DFT results

| Formula | Space group | System | Functional | Remark | Result |
|---|---|---|---|---|---|
| CdZn3O4 | Cm | +2.4% biaxial strain in the (001) plane | DFT-PBEsol | - | longest Zn–neighbour distance in the first coordination sphere 2.031 Å; strain component in the direction normal to (001) -3.153 % |
| CdZnSnO4 | Imma, orthorhombic | -1.5% uniaxial deformation along [100] | DFT-PBEsol | - | longest Zn–neighbour distance in the first coordination sphere 2.068 Å; average transverse strain 0.446 % |
| ZnMnTe2 | Pmmm, orthorhombic | +0.75% (010) biaxial strain | DFT-PBEsol | - | longest Zn–neighbour distance in the first coordination sphere 2.858 Å; strain component in the direction normal to (010) -0.610 % |
| Ti3Zn | Pmm2 | +1.5% biaxial strain in the (001) plane | DFT-PBEsol | - | longest Zn–neighbour distance in the first coordination sphere 2.892 Å; strain component in the direction normal to (001) -1.246 % |
| PdNi2ZnSb4 | P2/m | +1.5% biaxial strain in the (100) plane | DFT-PBE | - | longest Zn–neighbour distance in the first coordination sphere 2.905 Å; strain component in the direction normal to (100) -1.163 % |
| CdZnW2O8 | P2 | +1.5% uniaxial strain along [010] | DFT (LDA) | - | longest Zn–neighbour distance in the first coordination sphere 2.268 Å; average transverse strain -0.488 % |
| Zn2SiGeN4 | Pc, monoclinic | +2% (001) biaxial strain | DFT-PBEsol | - | longest Zn–neighbour distance in the first coordination sphere 2.071 Å; strain component in the direction normal to (001) -1.298 % |
| zinc metavanadate (ZnV2O6) | C2, monoclinic | +1.6% (001) biaxial strain | DFT-PBE | doubtful: this method may have relaxed the cell to another structure than the given one | longest Zn–neighbour distance in the first coordination sphere 1.962 Å; strain component in the direction normal to (001) -1.217 % |
| Zn4SSe2Te | Pmm2, orthorhombic | -2% uniaxial deformation along [100] | DFT-PBEsol | - | longest Zn–neighbour distance in the first coordination sphere 2.570 Å; average transverse strain 0.584 % |
| K4ZnP2 | C222_1, orthorhombic | - | DFT-r2SCAN | - | longest Zn–neighbour distance in the first coordination sphere 2.189 Å |
| MgZn3S4 | Pmm2, orthorhombic | +1% (001) biaxial strain | DFT-PBE | - | longest Zn–neighbour distance in the first coordination sphere 2.380 Å; strain component in the direction normal to (001) -1.229 % |
| Zn3SSeTe | Cm | -0.8% uniaxial strain along [010] | DFT-PBE | - | longest Zn–neighbour distance in the first coordination sphere 2.653 Å; average transverse strain 0.222 % |
| β-NaFeO2-type zinc germanium nitride | - | -1.2% (001) biaxial strain | DFT-PBE | - | longest Zn–neighbour distance in the first coordination sphere 2.059 Å; strain component in the direction normal to (001) 0.557 % |
| sanmartinite (zinc tungstate) | - | +0.75% uniaxial deformation along [100] | DFT-PBEsol | - | longest Zn–neighbour distance in the first coordination sphere 2.195 Å; average transverse strain -0.239 % |
| MgZnSi2N4 | Pc, monoclinic | -1% (001) biaxial strain | DFT-PBE | - | longest Zn–neighbour distance in the first coordination sphere 2.095 Å; strain component in the direction normal to (001) 0.773 % |
| Mg5ZnO6 | C2/m | +1% biaxial strain in the (001) plane | DFT-PBE | - | longest Zn–neighbour distance in the first coordination sphere 2.178 Å; strain component in the direction normal to (001) -0.455 % |